Simulation summary

NaFe(PO4)F (Pbcn, orthorhombic) by HSE => sizes of the largest moments within atomic spheres (Fe) 4.02 μB, sizes of the largest moments within atomic spheres (F) 0.13 μB, sizes of the largest moments within atomic spheres (O) 0.12 μB
Hf3Co2NiGa3 (P-62m, hexagonal) by r²SCAN => resistivity times mean free path along worst axis 36.7 ×10⁻¹⁶ Ω m²
La4ZrN4 (R-3m, rhombohedral) by r2SCAN+rVV10 => interband ε2 (3 eV) 6.3, interband ε2 (5 eV) 5.5
CaMo(PO4)2 (C2/m) by r2SCAN+U => mean spins with what they induce (Mo) 2 μB